First-principles data

ordered W$_{0.875}$Mo$_{0.125}$ (space group P-4m2) / r²SCAN / lattice constant a: 5.065 Å / lattice constant c: 5.042 Å / density: 17.75 g/cm³ / mean distance to the nearest neighbour: 2.601 Å / shortest distance from Mo to its first shell of neighbours: 2.521 Å / longest distance from Mo to its first shell of neighbours: 3.101 Å
Ta3NbO10 (space group Pm), +3.6% biaxial strain in the (001) plane / LDA / lattice constant a: 5.824 Å / lattice constant b: 3.648 Å / lattice constant c: 11.83 Å / density: 5.258 g/cm³ / mean distance to the nearest neighbour: 1.849 Å / shortest distance from Ta to its first shell of neighbours: 1.801 Å
Na$_{3}$AgH$_{4}$O$_{4}$ (space group Cm), -2.25% uniaxial strain along [010], other dimensions held / PBEsol (remark: doubtful) / hole mass (harmonic mean over directions): 2.551 m_e
Ga$_{2}$Al$_{2}$N$_{3}$P (space group Pm) / LDA / volume: 12.7 Å³ per atom
HfSF$_{2}$ (space group P4/mmm) / AM05 / bulk modulus: 104 GPa
PbGeSSe (space group Pmc2$_{1}$) / GW (G0W0 from PBE) / calculated smallest direct gap: 1.090 eV
MgZn$_{2}$O$_{3}$ (space group P-3m1), +3% biaxial strain in the (0001) plane / PBEsol / strain normal to the (0001) plane: -2.116 %
RuSi2 (space group Fm-3m) / MS2 / density of states within about 0.2 eV of the Fermi level: 0.738 states/eV per atom / mean Fermi velocity: 5.816 10⁵ m/s
NaFeN (space group P6$_{3}$mc), +1% biaxial strain in the (10-10) plane / PET-OMat-S+D3(BJ) (machine-learned potential) (remark: without LO-TO splitting) / highest zone-center phonon frequency: 630 cm⁻¹
ordered GeAs$_{0.5}$P$_{0.5}$, two-dimensional (2D) nanosheet / LDA (remark: doubtful) / electron affinity: 4.14 eV
MnPS$_{3}$, two-dimensional (2D) nanosheet / LDA / work function: 4.64 eV
Fe$_{4}$RhCo$_{3}$ (space group P4/mmm), -1.2% biaxial strain in the (001) plane / MACE-MPA-0 (machine-learned potential) / energy relative to the unstrained cell: 2.738 meV/atom / mean in-plane stress, positive in tension: -2.881 GPa